First-principles data

Pt4Cu5Al (001) surface (P-1, #2), 11.5 Å slab by r²SCAN+SOC -> electronic density of states near the Fermi level (within about 0.2 eV) 0.392 states/eV per atom
AuZn2Ga (P4/mmm, #123) by HSE12 -> electronic density of states near the Fermi level (within about 0.2 eV) 0.206 states/eV per atom, mean carrier speed at the Fermi energy 12.53 10⁵ m/s
Cu3Zn (10-10) surface (P63/mmc, #194), 8.8 Å slab by BEEF-vdW -> electronic density of states near the Fermi level (within about 0.2 eV) 0.324 states/eV per atom
Nb3MoCN2 (100) surface (Immm, #71), 8.7 Å slab by WC -> electronic density of states near the Fermi level (within about 0.2 eV) 0.511 states/eV per atom